Computed values

transition-state theory on r2SCAN+rVV10 predicts that the reaction C6H6 → C6H5* + H* (by C-H scission) on clean (111) facet of Cu (lateral cell area 0.88 nm², under 10 Pa of gas) (remark: this method missed its lab check on sticking probabilities; assumes that the H is carried off) has a log10 of the net rate per site in s⁻¹, ignoring competing reactions (150 °C) of -6.1, a log10 of the net rate per site in s⁻¹, ignoring competing reactions (250 °C) of -4.6, a log10 of the net rate per site in s⁻¹, ignoring competing reactions (350 °C) of -3.5 and a log10 of the net rate per site in s⁻¹, ignoring competing reactions (450 °C) of -2.7.
r2SCAN ΔSCF on r2SCAN+rVV10 geometries predicts that a Cl atom (bonded to Ga of the surface) of reacted SiH2Cl2 (split into ClH2Si (on O and Zn) and Cl (on Ga)) on bare amorphous InGaZnO4 (coverage 0.86 per nm²) (remark: its lab check passed, but had no case like this; one small patch, and a learned potential made the glass; other products may be lower) has a core-level Cl 2p3/2 binding energy (from the vacuum level of the adsorbate-free surface, calibrated to one measured line) of 204.73 eV.
r2SCAN with HSE06 band edges gives a P-on-O substitution in Dy₂O₃ (dysprosium oxide) [Ia3̄] (remark: the host's gap may be too narrow; this method missed its lab check; 4f levels left out) a transition level above valence band (+1/-1) of 3.42 eV and a transition level below conduction band (+1/-1) of 2.03 eV.
r2SCAN-D4//ωB97X-D3(BJ) predicts that the post-reaction complex of the abstraction RuF₅ + H → RuF₄ + HF in the gas phase (quintet) (remark: not checked against measurements) has an enthalpy at 298 K relative to the separated reactants of -307.1 kJ/mol.
optB88-vdW//rev-vdW-DF2 predicts that O adatom on the Rh(111) surface with an initial O areal density of 7.6 nm⁻² (1.57 nm² surface supercell) (remark: the same calculation in rev-vdW-DF2 missed its lab check on clean surfaces; the search may have missed a lower arrangement of the layer; the clean surface's cell may differ in width) has a change in adsorption energy from the clean surface (positive if weaker) of 0.86 eV.
transition-state theory on HSE06-D3(BJ)//r2SCAN+rVV10 predicts that the reaction O-SiMe3* + ZrCl4 → O-ZrCl3* + SiMe3Cl (inhibitor's displacement; following O-H* + SiMe3(NMe2) → O-SiMe3* + HNMe2; the grafted Si is bonded to one O of the surface) on hydroxylated α-cristobalite SiO₂(101) with 4.9 single silanols per nm² (surface cell area 1.63 nm²) (remark: not checked against measurements; a higher saddle may lie on the way) has a log10 of the rate of crossing the barrier in s⁻¹ (from the gas at 1 Torr, per free site, 200 °C) of -9.4, a log10 of the rate of crossing the barrier in s⁻¹ (from the gas at 1 Torr, per free site, 300 °C) of -7.9, a log10 of the rate of crossing the barrier in s⁻¹ (from the gas at 1 Torr, per free site, 400 °C) of -6.8, a log10 of the rate constant of crossing the barrier in s⁻¹ (from the adsorbed state, 100 °C) of -14.8, a log10 of the rate constant of crossing the barrier in s⁻¹ (from the adsorbed state, 200 °C) of -9.3 and a log10 of the rate constant of crossing the barrier in s⁻¹ (from the adsorbed state, 300 °C) of -5.8.
ωB97M-V/C-PCM//B3LYP-D4 gives the aqueous cleavage of the Si-N bond of Si(OPO(OH)2)(OH)2-NHSiH3 (a cluster model of nitride in phosphoric acid) by F⁻ (explicit solvation by 3 further H2O, 1 mol dm⁻³ etchant, by an associative mechanism) (remark: this method missed its lab check) a Gibbs energy of the product complex relative to the separated reactants (25 °C) of -71.3 kJ/mol.
optB88-vdW//rev-vdW-DF2 predicts that adsorbed SiBr₃CH₃ on Si-terminated C54-TiSi₂(111) (remark: the same calculation in rev-vdW-DF2 missed its lab check on binding energies) has a harmonic free energy of adsorption at 10 Pa (200 °C) of 0.71 eV, a harmonic free energy of adsorption at 10 Pa (300 °C) of 0.96 eV and a harmonic free energy of adsorption at 10 Pa (400 °C) of 1.22 eV.